Calculated properties

Q: What does r2SCAN+rVV10//rev-vdW-DF2 give for C6H8 (1,3-cyclohexadiene) adsorbed on Ru(0001) precovered by 2.9 CH2CHCH2 per nm² (1.02 nm² cell, chd: 1,3-cyclohexadiene) (remark: the same calculation in rev-vdW-DF2 missed its lab check on clean surfaces)?
A: The adsorption energy E_ads (negative = bound) is -2.12 eV and the change in E_ads with respect to the pristine surface (positive = less strongly bound) is 0.77 eV.

Task: estimate the optB88-vdW//rev-vdW-DF2 result for the CH3–MoSi2(110) adsorption system (tetragonal substrate, molybdenum/silicon surface termination) (remark: the same calculation in rev-vdW-DF2 missed its lab check).
Answer: adsorption energy E_ads (negative = bound) -2.00 eV and E_f (vs. CH4(g), H2(g)) 0.41 eV

Task: estimate the rev-vdW-DF2//r2SCAN+rVV10 result for SiH2Cl2 adsorbed on GaN(10-10) with one NH2 on each top Ga and one H on each top N (undissociated, 1.01 molecules/nm²) (remark: not checked against measurements).
Answer: adsorption energy (negative if bound) -1.06 eV

Q: What does rev-vdW-DF2 give for HCOOH adsorbed on Mo(321) precovered with 2.7 CH2CHCH2 per nm² (1.11 nm² cell) (remark: this method missed its lab check on clean surfaces)?
A: The adsorption energy E_ads (negative = bound) is -1.63 eV and the change in E_ads with respect to the pristine surface (positive = less strongly bound) is 0.13 eV.

Q: What does RPBE//rev-vdW-DF2 give for O3 adsorbed on Ir(111) precovered with 1.2 (EtCp) per nm² (1.61 nm² cell) (remark: the same calculation in rev-vdW-DF2 missed its lab check on clean surfaces; an adsorbed state may be short-lived; it may split as it lands)?
A: The adsorption energy E_ads (negative = bound) is -1.92 eV.

Task: estimate the RPBE//rev-vdW-DF2 result for atomic F on mixed-terminated (Al/Ir) IrAl(110) precovered with 15.6 Al/nm² (slab cell with a surface area of 1.02 nm²) (remark: the same calculation in rev-vdW-DF2 missed its lab check on clean surfaces; the surface itself rearranges).
Answer: adsorption energy E_ads (negative = bound) -5.22 eV and change in E_ads with respect to the pristine surface (positive = less strongly bound) -1.10 eV

Q: What does r2SCAN+rVV10 give for Si(OEt)4 adsorbed on bare GaAs(110) (undissociated, 0.74 molecules/nm²) (remark: this method missed its lab check)?
A: The adsorption energy (negative if bound) is -1.32 eV.

Q: What does RPBE//rev-vdW-DF2 give for N2 adsorbed on a (111) rhodium surface already carrying 1.9 acetylacetonate groups per square nanometer (1.57 nm² cell, acac: acetylacetonate) (remark: the same calculation in rev-vdW-DF2 missed its lab check on clean surfaces)?
A: The adsorption energy E_ads (negative = bound) is -0.09 eV.

Task: estimate the r2SCAN+rVV10 result for adsorption structure of SiH3(NiPr2) on bare, non-hydroxylated β-Si3N4(0001) (undissociated, 0.67 molecules/nm²) (remark: not checked against measurements; the surface is metastable, as it has a lower form; at best metastable, as a reacted form is lower in r2SCAN+rVV10).
Answer: adsorption energy (negative if bound) -1.79 eV

Q: What does rev-vdW-DF2 give for CoCl2* on Al/Co-terminated CoAl(110) precovered with 6.6 Cl*/nm² (slab cell with a surface area of 0.91 nm²) (remark: this method missed its lab check on clean surfaces)?
A: The adsorption energy E_ads (negative = bound) is -2.02 eV.

Q: What does optB88-vdW//rev-vdW-DF2 give for adsorbed Al(C2H5)2Cl on Al/Ru-terminated RuAl(110) (remark: the same calculation in rev-vdW-DF2 missed its lab check; some starts fell apart, so it may be short-lived)?
A: The adsorption energy E_ads (negative = bound) is -2.29 eV and the formation energy w.r.t. Al(s) + CH4(g) + HCl(g) + H2(g) is -0.79 eV.

Q: What does r2SCAN+rVV10//rev-vdW-DF2 give for Co(iPr-amd)2 adsorbed on Si-terminated CoSi2(111) precovered with 4.0 I per nm² (1.49 nm² cell, iPr-amd: N,N'-diisopropylacetamidinate) (remark: the same calculation in rev-vdW-DF2 missed its lab check on clean surfaces; may be bound too weakly, as this method favours another spin)?
A: The adsorption energy E_ads (negative = bound) is -1.19 eV.

Task: estimate the rev-vdW-DF2//r2SCAN+rVV10 result for NF3/Si(110):H, with each top-layer Si bonded to a single H (undissociated, 0.80 molecules/nm²) (remark: not checked against measurements; at best metastable, as a reacted form is lower in r2SCAN+rVV10).
Answer: adsorption energy (negative if bound) -0.13 eV

Task: estimate the ωB97M-V//r2SCAN+rVV10 result for Hf(NMe2)4 adsorbed on bare anatase TiO2(001) (coverage 0.78 per nm², intact) (remark: not checked against measurements; the real surface's reconstruction is left out; the surface is metastable, as it has a lower form; at best metastable, as a reacted form is lower in r2SCAN+rVV10; a bond of the surface opens).
Answer: adsorption energy (negative if bound) -4.91 eV

Task: estimate the rev-vdW-DF2 result for TiF4 on Al-terminated Al3Ti(110) with a preadsorbed CH3CH(CH2)CH3 density of 3.6 × 10¹⁴ cm⁻² (slab cell with a surface area of 1.4 nm²) (remark: this method missed its lab check on clean surfaces).
Answer: adsorption energy E_ads (negative = bound) -1.45 eV and change in E_ads with respect to the pristine surface (positive = less strongly bound) 0.89 eV

Q: What does optB88-vdW//rev-vdW-DF2 give for CH3NCH2 adsorbed on Al/Cu-terminated θ-CuAl2(101) (remark: the same calculation in rev-vdW-DF2 missed its lab check)?
A: The adsorption energy E_ads (negative = bound) is -1.64 eV and the formation energy relative to CH4(g), NH3(g) and H2(g) is 1.40 eV.

Q: What does HSE06-D3//r2SCAN+rVV10 give for MoO2Cl2/Ge(111):H, with each top-layer Ge bonded to a single H (undissociated, 0.80 molecules/nm²) (remark: not checked against measurements)?
A: The adsorption energy (negative if bound) is -0.52 eV.

Task: estimate the RPBE//rev-vdW-DF2 result for SiH4 adsorbed on Si-terminated PtSi(011) (axes b < a < c) precovered with 17.7 Pt per nm² (1.58 nm² cell) (remark: the same calculation in rev-vdW-DF2 missed its lab check on clean surfaces; an adsorbed state may be short-lived; it may split as it lands).
Answer: adsorption energy E_ads (negative = bound) 0.20 eV and change in E_ads with respect to the pristine surface (positive = less strongly bound) 0.07 eV

Task: estimate the HSE06-D3//r2SCAN+rVV10 result for CHF3 on pristine rutile-type SnO2(110) (undissociated, 0.78 molecules/nm²) (remark: not checked against measurements; depends on the slab's thickness).
Answer: adsorption energy (negative if bound) -0.61 eV

Q: What does r2SCAN+rVV10//rev-vdW-DF2 give for SiCl3OC(CH3)(CHC(CH3)(O)) adsorbed on Ni/Si-terminated NiSi(010) (axes b < a < c) (remark: the same calculation in rev-vdW-DF2 missed its lab check; a lower, chelated state may have been missed)?
A: The adsorption energy E_ads (negative = bound) is -2.86 eV and the formation energy with respect to gaseous CH4, H2O, SiH4, HCl and H2 is 0.17 eV.

Task: estimate the rev-vdW-DF2//r2SCAN+rVV10 result for hexafluoroacetylacetone (enol) adsorbed on hydroxylated wurtzite ZnO(0001), with 5.6 bridging OH per nm² (coverage 0.92 per nm², intact) (remark: not checked against measurements; the slab has an unscreened polarization field; a bond of the surface opens).
Answer: adsorption energy (negative if bound) -2.05 eV

Q: What does rev-vdW-DF2 give for AlH2(acac) on Al-terminated Ni2Al3(10-11) (acac: acetylacetonate) (remark: this method missed its lab check; a bond is so stretched that an adsorbate may be little more than its pieces)?
A: The adsorption energy E_ads (negative = bound) is -3.02 eV and the formation energy w.r.t. Al(s) + CH4(g) + H2O(g) + H2(g) is 1.22 eV.

Q: What does r2SCAN+rVV10 give for EtOH adsorbed on hydroxylated MgO(111), with 13.1 bridging OH per nm² (undissociated, 1.09 molecules/nm²) (remark: not checked against measurements)?
A: The adsorption energy (negative if bound) is -0.65 eV.

Q: What does rev-vdW-DF2 give for H2 adsorbate on delta-Ni2Si(100) indexed with b < a < c, Ni termination, precovered with Cl at 5.7 nm⁻² (slab cell with a surface area of 1.05 nm²) (remark: this method missed its lab check on clean surfaces)?
A: The adsorption energy E_ads (negative = bound) is -0.54 eV and the change in E_ads with respect to the pristine surface (positive = less strongly bound) is 0.04 eV.

Task: estimate the rev-vdW-DF2 result for B2H6 adsorbed on bare Pd(111) (coverage 0.95 per nm², intact) (remark: the same calculation in r2SCAN+rVV10 missed its lab check; at best metastable, as a reacted form is lower in r2SCAN+rVV10).
Answer: adsorption energy (negative if bound) -0.70 eV

Q: What does rev-vdW-DF2//r2SCAN+rVV10 give for BF3 on an initially clean (10-10) surface of AlN (undissociated, 1.08 molecules/nm²) (remark: not checked against measurements; at best metastable, as a reacted form is lower in r2SCAN+rVV10; a bond of the surface opens)?
A: The adsorption energy (negative if bound) is -0.29 eV.

Task: estimate the r2SCAN+rVV10 result for WF6 adsorbate on 4H-SiC(000-1) with a complete C–H termination layer (undissociated, 1.02 molecules/nm²) (remark: not checked against measurements; the gap nearly closes, so it's sensitive to the cell and method).
Answer: adsorption energy (negative if bound) -0.41 eV

Q: What does r2SCAN+rVV10 give for pentakis(dimethylamino)tantalum(V) adsorbed on clean platinum(111) (undissociated, 0.94 molecules/nm²) (remark: this method missed its lab check; partly dissociated, with a bond stretched by over 18%)?
A: The adsorption energy (negative if bound) is -2.24 eV.

Q: What does r2SCAN+rVV10 give for Ti(OiPr)4 adsorbed on bare Cu2O(111) (undissociated, 0.81 molecules/nm²) (remark: not checked against measurements)?
A: The adsorption energy (negative if bound) is -3.44 eV.

Q: What does optB88-vdW//rev-vdW-DF2 give for Al(CH3CH(CH2)CH3)2(iPr-amd) adsorbed on Al-terminated NiAl(100) (iPr-amd: N,N'-diisopropylacetamidinate) (remark: the same calculation in rev-vdW-DF2 missed its lab check)?
A: The adsorption energy E_ads (negative = bound) is -2.22 eV and the formation energy w.r.t. Al(s) + CH4(g) + NH3(g) + H2(g) is 7.90 eV.